DFT results

Calculations on Mg2IrAg (P4/mmm) with DFT (r2SCAN) yield a single-crystal elastic constant C11 of 160 GPa, a single-crystal elastic constant C12 of 78.6 GPa, a single-crystal elastic constant C13 of 83.1 GPa, a single-crystal elastic constant C33 of 97.6 GPa, a single-crystal elastic constant C44 of 67.5 GPa and a single-crystal elastic constant C66 of 77.4 GPa.

Calculations on K2BaS12O12 (No. 13) with DFT (r2SCAN) yield a single-crystal elastic constant C46 of -0.4 GPa.

Calculations on Ba8AgBi5 (I-4) with r²SCAN+rVV10 yield a single-crystal elastic constant C16 of -0.3 GPa.

Calculations on C16H14CdN4O2Se2 (No. 14) with r²SCAN+rVV10 yield a single-crystal elastic constant C46 of 2.3 GPa.

Calculations on SrLaCuGaO5 (No. 8) with DFT (r2SCAN) yield a single-crystal elastic constant C46 of 6.1 GPa.

Calculations on BaMg4In8 (No. 139) with DFT (r2SCAN) yield a single-crystal elastic constant C11 of 65.1 GPa, a single-crystal elastic constant C12 of 33.0 GPa, a single-crystal elastic constant C13 of 29.3 GPa, a single-crystal elastic constant C33 of 57.9 GPa, a single-crystal elastic constant C44 of 16.2 GPa and a single-crystal elastic constant C66 of 16.7 GPa.

With DFT (r2SCAN), we obtain for Ag5F2 (No. 12) (remark: elastically unstable) a single-crystal elastic constant C11 of 110 GPa, a single-crystal elastic constant C12 of 48.2 GPa, a single-crystal elastic constant C13 of 71.8 GPa, a single-crystal elastic constant C22 of 116 GPa, a single-crystal elastic constant C23 of 88.7 GPa and a single-crystal elastic constant C33 of 182 GPa.

With DFT (r2SCAN), we obtain for CaIr2AlSi (No. 129) a single-crystal elastic constant C11 of 240 GPa, a single-crystal elastic constant C12 of 102 GPa, a single-crystal elastic constant C13 of 120 GPa, a single-crystal elastic constant C33 of 229 GPa, a single-crystal elastic constant C44 of 55.3 GPa and a single-crystal elastic constant C66 of 89.1 GPa.

Calculations on Y2CuGa (No. 11) with DFT (r2SCAN) yield a single-crystal elastic constant C46 of -0.6 GPa.

Calculations on Ti5Nb2Au (No. 139) with DFT (r2SCAN) yield a single-crystal elastic constant C11 of 188 GPa, a single-crystal elastic constant C12 of 91.2 GPa, a single-crystal elastic constant C13 of 119 GPa, a single-crystal elastic constant C33 of 179 GPa, a single-crystal elastic constant C44 of 39.4 GPa and a single-crystal elastic constant C66 of 37.3 GPa.

Calculations on ScRhZn2 (No. 59) with DFT (r2SCAN) yield a single-crystal elastic constant C44 of 36.8 GPa, a single-crystal elastic constant C55 of 29.6 GPa and a single-crystal elastic constant C66 of 22.8 GPa.

Calculations on EuPdPb2 (No. 63) with DFT (r2SCAN) yield a single-crystal elastic constant C11 of 95.8 GPa, a single-crystal elastic constant C12 of 37.2 GPa, a single-crystal elastic constant C13 of 56.7 GPa, a single-crystal elastic constant C22 of 83.1 GPa, a single-crystal elastic constant C23 of 39.8 GPa and a single-crystal elastic constant C33 of 71.8 GPa.

Calculations on Sr3AuIn (No. 12) with DFT (r2SCAN) yield a single-crystal elastic constant C44 of 17.8 GPa, a single-crystal elastic constant C55 of 11.7 GPa, a single-crystal elastic constant C66 of 14.4 GPa, a single-crystal elastic constant C15 of -3.0 GPa, a single-crystal elastic constant C25 of 0.5 GPa and a single-crystal elastic constant C35 of 0.8 GPa.

Calculations on CrCo3P4 (Pm) with DFT (r2SCAN) yield a single-crystal elastic constant C11 of 413 GPa, a single-crystal elastic constant C12 of 103 GPa, a single-crystal elastic constant C13 of 114 GPa, a single-crystal elastic constant C22 of 221 GPa, a single-crystal elastic constant C23 of 97.9 GPa and a single-crystal elastic constant C33 of 351 GPa.

Calculations on La3YMg (C2/m) with DFT (r2SCAN) yield a single-crystal elastic constant C46 of -0.9 GPa.

Calculations on Ti3Co4As4 (No. 6) with DFT (r2SCAN) yield a single-crystal elastic constant C11 of 220 GPa, a single-crystal elastic constant C12 of 88.7 GPa, a single-crystal elastic constant C13 of 99.4 GPa, a single-crystal elastic constant C22 of 231 GPa, a single-crystal elastic constant C23 of 122 GPa and a single-crystal elastic constant C33 of 273 GPa.